- (001) slab in vacuum with 6 cation layers cleaved from bulk θ-Al₂O₃ (space group C2/m), hkl for a 11.8 × 2.9 × 5.6 Å cell, 2×1 in-plane cell, +2 HF per face per 34 Å²: r²SCAN+rVV10 (remark: not checked against measurements) cation interlayer distance d_1,2, counted from the surface and averaged over the two sides of the slab 2.604 Å, cation interlayer distance d_2,3, counted from the surface and averaged over the two sides of the slab 2.840 Å, cation interlayer distance d_3,4, counted from the surface and averaged over the two sides of the slab 2.605 Å
- gaseous SnCl4(NH3), name: amminetetrachlorotin: ωB97X-D3(BJ) net atomic charge of tin in the Hirshfeld scheme 0.52 e, Hirshfeld net atomic charge on each chlorine -0.21 e, Hirshfeld partial charge of the ammonia ligand 0.27 e
- formation of MoO(BCl₂O)ClF₂ from MoO₂F₂ and BCl₃ via gas-phase addition: ωB97M-V//ωB97X-D3(BJ) (remark: not checked against measurements) 298 K reaction enthalpy -74.5 kJ/mol, ΔGr at 1 bar and 100 °C -11.6 kJ/mol, ΔGr at 1 bar and 200 °C 6.2 kJ/mol, ΔGr at 1 bar and 300 °C 23.8 kJ/mol, ΔGr at 1 bar and 400 °C 41.4 kJ/mol
- gas-phase reaction Hf(CH3)2Cp2 + SiF(OH)(OSiH3)2 → Hf(OSiF(OSiH3)2)(CH3)Cp2 + CH4, second reactant: a molecular model of a silanol beside a fluoride; surface modeled: silica: transition-state theory with Eckart tunneling on ωB97M-V//ωB97X-D3(BJ) (remark: not checked against measurements; overstated, as the saddle lies below the reactants) log10 of the high-pressure-limit rate constant (cm³ molecule⁻¹ s⁻¹) at 100 °C -19.3, log10 of the high-pressure-limit rate constant (cm³ molecule⁻¹ s⁻¹) at 200 °C -19.1, log10 of the high-pressure-limit rate constant (cm³ molecule⁻¹ s⁻¹) at 300 °C -19.0, log10 of the high-pressure-limit rate constant (cm³ molecule⁻¹ s⁻¹) at 400 °C -18.9
- PdTe2 (P-3m1), r2SCAN structure: PBEsol (remark: without dispersion, so weakly bound layers or chains may lie too far apart) average carrier speed at the Fermi level 8.04 ×10⁵ m/s
- CH2CCH adsorbed on Ru(10-11): optB88-vdW//rev-vdW-DF2 (remark: the same calculation in rev-vdW-DF2 missed its lab check) formation energy with CH₄(g) and H₂(g) as reference states 2.09 eV
- cubic AlP, fluorine at an interstitial site (Fᵢ): DD-RSH-CAM dNN(F–P) at q = +1 1.73 Å, dNN(F–Al) at q = -1 2.07 Å
- gaseous BBr3(NCMe)⁺, doublet, cation of: (acetonitrile)tribromoboron: ωB97X-D3(BJ) zero-point vibrational energy 1.477 eV
- SiCl₄ on Ge(100)-(2×1) bearing a SH–H pair on every dimer in the same-side (non-alternating) arrangement along the row, molecular adsorbate, areal density 0.78 nm⁻²: ωB97M-V//r²SCAN+rVV10 (remark: not checked against measurements) energy of adsorption, negative when adsorption is favorable -0.37 eV
- deprotonation of aqueous C₄H₆NO₄⁻ to give C₄H₅NO₄²⁻ and H⁺, ligand, in any protonation state: L-aspartate: ωB97M-V/SMD//B3LYP-D4 with 12 explicit outer waters plus a DLPNO-CCSD(T) correction found without them (remark: the method's mean absolute error on like measurements is 1.0 log units) ionisation constant pKa at 25 °C 9.5
- cyclo[CCH2CH2CHCHCH2CH2CH] adsorbed on Ir(111) precovered with 3.9 C per nm², supercell area of 1.03 nm²: rev-vdW-DF2 (remark: the layer rearranges into a higher form than its reference, and a lower one may exist; the search may have missed a lower arrangement of the layer) Bader charge on the adsorbate (net) -0.16 e, Δφ on adsorption -1.19 eV, wavenumber of the stiffest harmonic adsorbate mode 2985 1/cm
- single gas-phase pair of neutral Zn and Ta atoms, spin treatment: unrestricted, state: lowest found: scalar-relativistic r²SCAN net unpaired electron count at an internuclear distance of 2.4 Å 5, net unpaired electron count at an internuclear distance of 2.6 Å 5